Simulation summary

DFT-r2SCAN predicts that the point defect Asᵢ in zinc-blende GaAs in F-43m (overall spin moment 0 μB when the defect charge is +1, 1 μB when it is 0, metastable arrangement when it is +1) has a mass-weighted structural difference ΔQ = (Σ mi ΔR_i²)^½ between charge states +1 and 0 of 2.55 amu^½ Å and a max. atomic displacement, +1/0 of 0.14 Å. DD-r2SCAN predicts that the Zr_Hf-La_Hf associate in monoclinic HfO₂ (M_tot = 2 μ_B at q = +1, M_tot = 1 μ_B at q = 0) has a mass-weighted structural difference ΔQ = (Σ mi ΔR_i²)^½ between charge states +1 and 0 of 2.62 amu^½ Å and a max. atomic displacement, +1/0 of 0.34 Å. HISS predicts that the Hᵢ-Ca_Al associate in 2H-AlN (M_tot = 1 μ_B at q = +1, M_tot = 0 μ_B at q = 0) has a mass-weighted structural difference ΔQ = (Σ mi ΔR_i²)^½ between charge states +1 and 0 of 1.47 amu^½ Å and a max. atomic displacement, +1/0 of 0.14 Å. HISS gives the point defect Y_Sn in cassiterite (SnO₂) (M_tot = 1 μ_B at q = 0, M_tot = 0 μ_B at q = -1) a mass-weighted structural difference ΔQ = (Σ mi ΔR_i²)^½ between charge states 0 and -1 of 3.46 amu^½ Å and a max. atomic displacement, 0/-1 of 0.17 Å. HISS predicts that the point defect Cu_Ge in rutile GeO₂ (M_tot = 3 μ_B at q = 0, M_tot = 2 μ_B at q = -1) has a mass-weighted structural difference ΔQ = (Σ mi ΔR_i²)^½ between charge states 0 and -1 of 2.36 amu^½ Å and a max. atomic displacement, 0/-1 of 0.19 Å. DFT-HSE06 gives a near-interface V_As in a pseudomorphic In₀.₅Al₀.₅As/In₀.₅Ga₀.₅As(001) heterostructure (z = 9.5 Å into In₀.₅Ga₀.₅As, with z = 0 at interface 2, site surrounded by 2 Ga and 2 In nearest neighbours) (remark: one site in one model; one charge is only metastable; the defect moves or rebonds away from this site; not converged with the cell's size; this method missed its lab check; includes rebonding) a mass-weighted atomic displacement on charge capture or emission, ΔQ (-1/-3) of 12.7 amu^½ Å. DFT-r2SCAN predicts that the point defect N_S in zinc-blende ZnS in F-43m (M_tot = 1 μ_B at q = 0, M_tot = 0 μ_B at q = -1) (remark: one charge would lose its carrier to a band) has a mass-weighted structural difference ΔQ = (Σ mi ΔR_i²)^½ between charge states 0 and -1 of 5.78 amu^½ Å and a max. atomic displacement, 0/-1 of 0.64 Å. DD-r2SCAN predicts that the point defect Ge_La in hexagonal La₂O₃ in P-3m1 (overall spin moment 1 μB when the defect charge is 0, 0 μB when it is -1, metastable arrangement when it is 0) (remark: one charge is never the lowest (negative U)) has a mass-weighted structural difference ΔQ = (Σ mi ΔR_i²)^½ between charge states 0 and -1 of 2.89 amu^½ Å and a max. atomic displacement, 0/-1 of 0.29 Å. DFT-HSE06 gives Be on Ga's site next to a vacancy of N in wurtzite GaN in P63mc (net spin 0 μB at charge +2 and 1 μB at charge +1) (remark: one charge is never the lowest (negative U)) a mass-weighted structural difference ΔQ = (Σ mi ΔR_i²)^½ between charge states +2 and +1 of 4.12 amu^½ Å and a max. atomic displacement, +2/+1 of 0.28 Å. HISS predicts that the Vac_Zn-Ga_Zn associate in B4 ZnO (M_tot = 1 μ_B at q = 0, M_tot = 0 μ_B at q = -1) has a mass-weighted structural difference ΔQ = (Σ mi ΔR_i²)^½ between charge states 0 and -1 of 2.66 amu^½ Å and a max. atomic displacement, 0/-1 of 0.18 Å. DFT-r2SCAN predicts that the point defect As_Ga in 3C-GaP (M_tot = 1 μ_B at q = +1, M_tot = 0 μ_B at q = 0) has a mass-weighted structural difference ΔQ = (Σ mi ΔR_i²)^½ between charge states +1 and 0 of 1.27 amu^½ Å and a max. atomic displacement, +1/0 of 0.08 Å. DFT-HSE06 gives H_i near the a-Y₂O₃/a-SiO₂ interface (depth of 3.9 Å in amorphous SiO₂ from interface 1, 1 O neighbor(s) in charge state +1, 1 Si neighbor(s) in charge state -1) (remark: one site in one model; a metastable level; its depth differs with its charge; this method missed its lab check; includes rebonding) a mass-weighted atomic displacement on charge capture or emission, ΔQ (0/-1) of 10.3 amu^½ Å. DFT-HSE06 gives interstitial N near the interface of HfO2/SiO2 on Si(001) (model 2) (0.3 Å into the amorphous SiO2 from interface 3, the second interface of SiO2 with HfO2, bonded to 1 Hf + 1 O + 1 Si at charge 0, bonded to 1 O + 2 Si at charge -1) (remark: one site in one model; one charge is only metastable; its depth differs with its charge; this method missed its lab check; includes rebonding) a mass-weighted atomic displacement on charge capture or emission, ΔQ (0/-1) of 18.1 amu^½ Å. DD-r2SCAN predicts that the point defect Co_Ti in anatase (TiO₂) (overall spin moment 3 μB when the defect charge is +2, 2 μB when it is +1, metastable arrangement when it is +2) (remark: the same atoms are lower as another defect) has a mass-weighted structural difference ΔQ = (Σ mi ΔR_i²)^½ between charge states +2 and +1 of 2.29 amu^½ Å and a max. atomic displacement, +2/+1 of 0.18 Å. HISS gives Al on Si's site next to Zr on Si's site in alpha-quartz SiO2 in P3221 (net spin 1 μB at charge 0 and 0 μB at charge -1) (remark: the pair isn't bound at some charges) a mass-weighted structural difference ΔQ = (Σ mi ΔR_i²)^½ between charge states 0 and -1 of 3.28 amu^½ Å and a max. atomic displacement, 0/-1 of 0.36 Å. DFT-HSE06 gives the Niᵢ-N_Si associate in diamond cubic Si (overall spin moment 0 μB when the defect charge is +1, 1 μB when it is 0, metastable arrangement when it is 0) a mass-weighted structural difference ΔQ = (Σ mi ΔR_i²)^½ between charge states +1 and 0 of 2.85 amu^½ Å and a max. atomic displacement, +1/0 of 0.26 Å. DFT-HSE06 predicts that the C_Si-C_Si associate in β-Si₃N₄ (overall spin moment 1 μB when the defect charge is -1, 0 μB when it is -2, metastable arrangement when it is -2) (remark: one charge is never the lowest (negative U)) has a mass-weighted structural difference ΔQ = (Σ mi ΔR_i²)^½ between charge states -1 and -2 of 1.47 amu^½ Å and a max. atomic displacement, -1/-2 of 0.25 Å. HISS gives the point defect Rh_C in C in Fd-3m (M_tot = 1 μ_B at q = 0, M_tot = 0 μ_B at q = -1) (remark: the spin is unsure) a mass-weighted structural difference ΔQ = (Σ mi ΔR_i²)^½ between charge states 0 and -1 of 2.31 amu^½ Å and a max. atomic displacement, 0/-1 of 0.20 Å. DFT-HSE06 predicts that the C_Ge-As_Ge associate in α-Ge (M_tot = 1 μ_B at q = 0, M_tot = 0 μ_B at q = -1) (remark: the pair isn't bound at some charges) has a mass-weighted structural difference ΔQ = (Σ mi ΔR_i²)^½ between charge states 0 and -1 of 1.56 amu^½ Å and a max. atomic displacement, 0/-1 of 0.19 Å. DD-r2SCAN gives a vacancy of O next to a vacancy of O in HfZrO4 in Pc (on the O site with 2 Hf + 1 Zr neighbours at a mean 2.11 Å and the O site with 2 Hf + 2 Zr neighbours at a mean 2.19 Å, net spin 1 μB at charge +3 and 0 μB at charge +2, in a metastable form at charge +3) (remark: one charge is never the lowest (negative U); the pair isn't bound at some charges) a mass-weighted structural difference ΔQ = (Σ mi ΔR_i²)^½ between charge states +3 and +2 of 2.69 amu^½ Å and a max. atomic displacement, +3/+2 of 0.11 Å. HISS predicts that the point defect Al_C in 4H-SiC (quasi-cubic C site, spin moment 2 μB in charge state +3 and 1 μB in charge state +2) (remark: the spin is unsure; the same atoms are lower as another defect) has a mass-weighted structural difference ΔQ = (Σ mi ΔR_i²)^½ between charge states +3 and +2 of 1.23 amu^½ Å and a max. atomic displacement, +3/+2 of 0.17 Å. DD-r2SCAN gives the point defect Ta_Al in sapphire (Al₂O₃) (M_tot = 2 μ_B at q = 0, M_tot = 3 μ_B at q = -1) a mass-weighted structural difference ΔQ = (Σ mi ΔR_i²)^½ between charge states 0 and -1 of 1.02 amu^½ Å and a max. atomic displacement, 0/-1 of 0.07 Å. HISS gives Mg on Zr's site in monoclinic ZrO2 in P21/c (net spin 2 μB at charge +2 and 1 μB at charge +1) (remark: the same atoms are lower as another defect) a mass-weighted structural difference ΔQ = (Σ mi ΔR_i²)^½ between charge states +2 and +1 of 2.79 amu^½ Å and a max. atomic displacement, +2/+1 of 0.17 Å. HISS gives the point defect Cu_Ga in zinc-blende GaSb (M_tot = 1 μ_B at q = -1, M_tot = 0 μ_B at q = -2) (remark: depends on the cell's size) a mass-weighted structural difference ΔQ = (Σ mi ΔR_i²)^½ between charge states -1 and -2 of 1.66 amu^½ Å and a max. atomic displacement, -1/-2 of 0.05 Å.